{"formula": "Al0.83Sc0.17N (wurtzite), Gd content 4.17% of cation sites", "case": "no applied stress, one SQS realization with cell contents Al38Sc8Gd2N48", "xc": "r²SCAN", "static permittivity perpendicular to c (at fixed strain)": 9.07, "static permittivity along c (at fixed strain)": 11.31}
{"formula": "the aqueous cleavage of the Nb-N bond of NbO(OH)2-NHNbO(OH)2 (a cluster model of the oxidised surface of a nitride of Nb) by HF2⁻", "case": "3 further explicit waters, etchant at 1 mol/L, a path on which the metal first binds the new group", "xc": "r2SCAN-D4/SMD//B3LYP-D4", "remark": "this method missed its lab check; no saddle was found, so a constrained structure stands in for it; includes the metal's uptake of water; the metal may hold too few waters; forms with a further bridge, which can be much lower, were left out", "Gibbs energy of the third transition state relative to the separated reactants (Nb-N breaks, 25 °C) [kJ/mol]": -91.7}
{"formula": "TiSi2(131) surface step CH2NH(ad) → CHNH(ad) + H(ad) (Strukturbericht C54, Si/Ti-terminated, cell edges a < b < c)", "xc": "harmonic transition-state theory on rev-vdW-DF2", "remark": "this method missed its lab check on barriers", "log10 of the forward rate constant in s⁻¹ (200 °C)": 8.4, "log10 of the forward rate constant in s⁻¹ (300 °C)": 9.3, "log10 of the forward rate constant in s⁻¹ (400 °C)": 9.9, "log10 of the backward rate constant in s⁻¹ (300 °C, per site at unit coverages)": 9.3, "log10 of the reaction probability per collision from the gas (300 °C)": 0.0}
{"formula": "amorphous In-Ga-Zn oxide (In:Ga:Zn = 1:1:2)", "case": "Ga atom (bonded to 4 O at 1.80 to 1.89 Å), defect-free, quenched sample 2", "xc": "r²SCAN", "remark": "such values missed their lab check; a learned potential made the glass", "quadrupole coupling C_Q of ⁷¹Ga [MHz]": -14.1, "field-gradient asymmetry η": 0.23}
{"formula": "an N dangling bond (backed by two Si) near the interface of Si3N4 on the polar faces of Al0.25Ga0.75N", "case": "3.3 Å into the amorphous Si3N4 from interface 1, the metal face, (0001), of Al0.25Ga0.75N against Si3N4, Fermi level at the VBM of Al0.25Ga0.75N, against H2 molecules", "xc": "HISS", "remark": "one site in one model; the defect moves or rebonds away from this site; not checked against measurements", "formation energy from the H-passivated site (charge -1) [eV]": 3.88}
{"formula": "SiH3Cl* → SiH2Cl* + H* on F-precovered, Si-terminated tetragonal MoSi2(112) (14.5 F/nm²)", "case": "cell cross-section 1.24 nm^2", "xc": "harmonic transition-state theory on optB88-vdW//rev-vdW-DF2", "remark": "the same calculation in rev-vdW-DF2 missed its lab check on clean surfaces' barriers; the surface itself rearranges; the layer rearranges into a higher form than its reference, and a lower one may exist; the layer has a lower arrangement that the search missed; may include a further rebuilding of the surface", "log10 of the backward rate constant in s⁻¹ (300 °C, per site at unit coverages)": 1.2}
{"formula": "4H-SiC", "sg": "P63mc", "case": "vanadium incorporated on the Si sublattice, 4H phase, silicon k position, q = +1, 1×10²⁶ defects/m³, no scattering by free electrons or holes", "xc": "HSE06 (partly with r2SCAN force constants) + T-matrix and Boltzmann transport", "remark": "the same calculation in r2SCAN missed its lab check on dopants that give free carriers; from a small supercell, whose images affect the defect strongly", "mean phonon-defect scattering rate from the mass change alone (2 THz) [ns⁻¹]": 0.050, "mean phonon-defect scattering rate from the mass change alone (3 THz) [ns⁻¹]": 0.29, "mean phonon-defect scattering rate from the mass change alone (4 THz) [ns⁻¹]": 1.1, "mean phonon-defect scattering rate from the mass change alone (6 THz) [ns⁻¹]": 11, "mean phonon-defect scattering rate from the mass change alone (8 THz) [ns⁻¹]": 75, "mean phonon-defect scattering rate from the mass change alone (12 THz) [ns⁻¹]": 37}
{"formula": "a-HfO2 with an OH site density of 6.7 sites/nm²", "case": "MoCl5 adsorbed on a full inhibitor layer of bis(dimethylamino)dimethylsilane (bound by SiMe2(NMe2)2 + H* → SiC4H12N* + C2H7N; 1.7 per nm²), 10 Pa gas pressure, 1.19 nm² cell", "xc": "transition-state theory on rev-vdW-DF2//r2SCAN+rVV10", "remark": "not checked against measurements; one patch of a glass that a learned potential made; with estimated vibrations", "log10 of the equilibrium fractional coverage by the intact molecule, ignoring reactions (400 °C)": -9.2}